Calculated properties

Task: estimate the LDA result for antifluorite lithium telluride(111) in Fm-3m, cubic (thickness t = 7.4 Å).
Answer: E_vac − E_VBM 4.94 eV

Task: estimate the GGA-PBE result for NiPdGe₂(100) in Pmn2₁, orthorhombic (thickness t = 7.0 Å).
Answer: E_vac − EF 4.44 eV